Simulation summary

| formula | space group | method | shear modulus (Hill average) [GPa] | Young's modulus (Hill average) [GPa] | elastic constant C11 [GPa] | elastic constant C12 [GPa] | elastic constant C13 [GPa] | elastic constant C33 [GPa] |
|---|---|---|---|---|---|---|---|---|
| SrCuFeB2 | I-4m2 | SevenNet-l3i5 (machine-learned potential) | 41.54 | 107.8 | 201.2 | 35.07 | 54.46 | 122.8 |